First-principles data

DFT-HSE06 gives a regular Hf-O bond near the Hf₀.₅Zr₀.₅O₂(100) (orthorhombic)/Al₂O₃ (amorphous) interface (0.0 Å into the amorphous Al2O3 from interface 1, total charge 0, reaction: among the atoms of Hf-O + H2O, a step that breaks Al-O, Al-O, Al-O and O-H and forms Zr-O, Hf-O, Al-O, Al-O, Al-O and O-H) (remark: one path at one site in one model; not checked against measurements) an initial-state energy relative to the isolated neutral site and gas-phase H₂O of 0.03 eV and a final-state energy on the reaction path, measured from the unreacted neutral site and isolated H₂O of 0.06 eV. HISS gives an O vacancy near the Si(001)/SiO₂ boundary (model no. 3) (0.1 Å into the amorphous SiO2 from interface 1, total charge 0, reaction: Si-Si + H2O → Si-OH + H-Si) (remark: one path at one site in one model; not checked against measurements) an initial-state energy relative to the isolated neutral site and gas-phase H₂O of 0.28 eV, a TS energy referenced to the separated reactants, neutral site and gas-phase H₂O of 2.17 eV and a final-state energy on the reaction path, measured from the unreacted neutral site and isolated H₂O of -0.53 eV. r2SCAN+rVV10 gives a regular Si-Ge bond near the interface of SiO2 on Ge(001) (0.2 Å into the amorphous SiO2 from interface 2, total charge 0, reaction: Si-Ge + H2O → Si-OH + H-Ge) (remark: one path at one site in one model; not checked against measurements) an initial-state energy relative to the isolated neutral site and gas-phase H₂O of -0.42 eV, a TS energy referenced to the separated reactants, neutral site and gas-phase H₂O of 0.53 eV and a final-state energy on the reaction path, measured from the unreacted neutral site and isolated H₂O of -0.47 eV. HISS gives an intact Si–Si bond near the interface between SiO₂ and relaxed Si₀.₂₅Ge₀.₇₅(001) (0.7 Å into the Si0.25Ge0.75 from interface 2, total charge 0, reaction: Si-Si + H2O → Si-OH + H-Si) (remark: one path at one site in one model; the bonds that change differ from those named; the reactants have a lower arrangement; not checked against measurements) an initial-state energy relative to the isolated neutral site and gas-phase H₂O of 0.15 eV.